DFT results

| compound | space group | case | functional | remark | result |
|---|---|---|---|---|---|
| Al4Ni2PtCo | P4mm | - | r2SCAN | - | electronic density of states near the Fermi level (within about 0.2 eV) 0.377 states/eV per atom; electron spin polarization in an energy window around E_F 4.93 %; G_Hill 73.83 GPa; Young's modulus E in the Hill approximation 195.2 GPa; single-crystal elastic constant C11 221.5 GPa; single-crystal elastic constant C12 158.3 GPa |
| GaIn2Mg | I-4m2 | - | LDA | - | electronic density of states near the Fermi level (within about 0.2 eV) 0.371 states/eV per atom; mean Fermi velocity ⟨v_F⟩ 12.84 10⁵ m/s |
| SnAuCo2 | P4/mmm | -2% biaxial strain parallel to (100) | LDA | - | electronic density of states near the Fermi level (within about 0.2 eV) 0.933 states/eV per atom; mean Fermi velocity ⟨v_F⟩ 2.001 10⁵ m/s; electron spin polarization in an energy window around E_F -49.01 %; maximum local spin moment 0.561 μ_B; E_strain 11.83 meV per atom; half-trace of the in-plane stress tensor (compression negative) -7.009 GPa |
| CrCs2Br6 | Fm-3m | ε_[110] = +1%, uniaxial | PBEsol | - | electronic density of states near the Fermi level (within about 0.2 eV) 1.177 states/eV per atom; electron spin polarization in an energy window around E_F 67.55 %; maximum local spin moment 2.195 μ_B; E_strain 0.111 meV per atom; uniaxial stress σ (positive in tension) 0.111 GPa |
| Ga2ZnCuRh4 | P4/mmm | - | MS2 | - | electronic density of states near the Fermi level (within about 0.2 eV) 0.544 states/eV per atom |
| SnAgPd2 | P4/mmm | - | PBEsol | - | electronic density of states near the Fermi level (within about 0.2 eV) 0.608 states/eV per atom; G_Hill 34.17 GPa; Young's modulus E in the Hill approximation 95.09 GPa; single-crystal elastic constant C11 180.6 GPa; single-crystal elastic constant C12 146.2 GPa; single-crystal elastic constant C13 122.6 GPa |
| GaPd2La | P6_3/mmc | - | BLYP | - | electronic density of states near the Fermi level (within about 0.2 eV) 0.547 states/eV per atom |
| Au5Ir3 | P4/mmm | - | vdW-DF-C09 | - | electronic density of states near the Fermi level (within about 0.2 eV) 1.264 states/eV per atom |
| Zr2Ag | I4/mmm | - | vdW-DF2 | - | electronic density of states near the Fermi level (within about 0.2 eV) 0.805 states/eV per atom; mean Fermi velocity ⟨v_F⟩ 3.573 10⁵ m/s |
| ZnCuIrMg | Pmmm | - | PBEsol | - | electronic density of states near the Fermi level (within about 0.2 eV) 0.282 states/eV per atom; mean Fermi velocity ⟨v_F⟩ 6.894 10⁵ m/s |
| TiRh2Ga | Fm-3m | - | LDA | - | electronic density of states near the Fermi level (within about 0.2 eV) 0.831 states/eV per atom; mean Fermi velocity ⟨v_F⟩ 2.448 10⁵ m/s |
| Ni2Lu | Fd-3m | at the lattice parameters of ScNi2 | r2SCAN+rVV10 | - | electronic density of states near the Fermi level (within about 0.2 eV) 0.516 states/eV per atom; maximum local spin moment 0.000 μ_B |
| Pd2CoGe4 | C2/m | - | PBEsol | - | electronic density of states near the Fermi level (within about 0.2 eV) 0.380 states/eV per atom |
| Pt2Co4Fe2Mn | P3m1 | -2% biaxial strain parallel to (0001) | HISS | doubtful: the cells may be in different spin or electronic states, so their differences needn't come from the stated change | electronic density of states near the Fermi level (within about 0.2 eV) 0.290 states/eV per atom; electron spin polarization in an energy window around E_F -23.29 %; maximum local spin moment 3.770 μ_B |
| PdFe4Mn5 | P4/mmm | - | LDA | - | electronic density of states near the Fermi level (within about 0.2 eV) 1.328 states/eV per atom; electron spin polarization in an energy window around E_F 37.79 %; maximum local spin moment 2.672 μ_B |
| ordered Al0.5Ga0.5 | R-3m | biaxially strained by -1.5% in the (0001) plane, cell otherwise fixed | PBEsol | - | electronic density of states near the Fermi level (within about 0.2 eV) 0.392 states/eV per atom; mean Fermi velocity ⟨v_F⟩ 14.14 10⁵ m/s; E_strain 3.962 meV per atom; half-trace of the in-plane stress tensor (compression negative) -2.648 GPa |